Within PBEsol + dilute-defect thermodynamics, WSi2 (space group I4/mmm) (0.2 at.% excess Si) (remark: the same calculation in r2SCAN missed its lab check on diffusion in compounds; a lower path may exist; may not be converged with the cell's size) is found to have an effective activation energy at 300 °C of diffusion by the Si antisite-vacancy pair, formation plus migration (along c) of 7.26 eV, an effective activation energy at 300 °C of diffusion by the W antisite-vacancy pair, formation plus migration (along c) of 12.31 eV, an effective activation energy at 300 °C of diffusion by the divacancy, formation plus migration (along c) of 8.11 eV and an effective activation energy at 300 °C of diffusion by the W interstitial, formation plus migration (along c) of 14.16 eV.